Computed values

crystal	space group	system	method	result
Ag2ZnSnS3Te	Cm	+1.5% shear strain between [100] and [010]	PBEsol	E_strain 0.145 meV per atom; stress in shear 0.130 GPa
lutetium nickelate	Pnma	-	HSE12	total magnetic moment per atom 0.20 Bohr magnetons per atom